Computed values

SG4 gives the (001) surface plane of magnesium iridium oxide MgIrO4 [P21/c] (t_film = 5.0 Å) (remark: doubtful: it includes the strain energy of another functional's geometry) an E_surf of 1.23 J/m2. DFT-r2SCAN predicts that the (110) surface of SrHN [I4mm] (10.6 Å film) has an electron affinity χ of 1.02 eV. DFT-PBEsol gives the (010) surface plane of magnesium yttrium telluride MgY2Te4 [C2/m] (t_film = 10.6 Å) an electron affinity χ of 4.01 eV. DFT-r2SCAN gives Pb on the In site (site 1 of 3) in intermetallic La2RhIn8 [Cmmm] (on 1 of 24 sublattice sites) a density of states within about 0.4 eV of the Fermi energy of 0.381 states/eV per atom. mBJ predicts that ordered MgSe0.8Te0.2 [I4/m] has a calculated bandgap of 2.34 eV. DFT-PBEsol predicts that intermetallic MgAgSn [F-43m] has a density of states within about 0.2 eV of the Fermi energy of 0.354 states/eV per atom, an average electron speed at the Fermi level of 9.947 10⁵ m/s, a modulus of rigidity (Hill average) of 24.41 GPa, a Young's modulus E in the Hill approximation of 64.99 GPa, a stiffness matrix element C11 of 88.73 GPa and a stiffness matrix element C12 of 51.83 GPa. DFT (LDA) gives the (11-20) surface plane of iridium rhodium zinc silicide IrRhZn4Si2 [P-6m2] (t_film = 10.1 Å) (remark: doubtful: the cell's symmetry or starting geometry may have kept it from a lower structure) a vacuum work function of 4.79 eV. r2SCAN+rVV10 gives a neutral Bi vacancy (site 4 of 4) in GeBi4S7 [Cm] (36-atom cell) an average outward movement of the atoms coordinating the defect site of 0.151 Å and a largest displacement of a host atom of 1.117 Å. MS-B86bl gives intermetallic Sr2Ca2MgZn3 [Fmmm] a density of states within about 0.4 eV of the Fermi energy of 0.766 states/eV per atom. DFT-HSE06 predicts that O substituting for N (site 2 of 3) in In6N3PAs2 [Cm] (1 in 9) has a calculated ε(lowest unoccupied) − ε(highest occupied) of 0.000 eV. SOGGA predicts that Cu3Au-type VPt3 has a density of states within about 0.4 eV of the Fermi energy of 1.035 states/eV per atom, a spin polarization near the Fermi level of 68.03 % and a maximum site-projected spin moment of 1.419 μ_B. When VPt3 (phase not stated) is measured, the ordered moment is 1 μB (for V, 1.7 K, atomically ordered). DFT-r2SCAN predicts that the Sc4SnC2Se (11-20) surface [P-6m2] (t_film = 5.1 Å) has a valence band maximum below the vacuum level of 3.61 eV.